monoclinic Cs3RbCd2Pb2 [Pm] by r2SCAN meta-GGA → dNN(Cd–Pb) 2.84 Å, dNN(Cs–Pb) 3.99 Å, dNN(Rb–Pb) 4.00 Å, dNN(Cs–Rb) 4.05 Å, minimum Cs–Cs interatomic distance 4.06 Å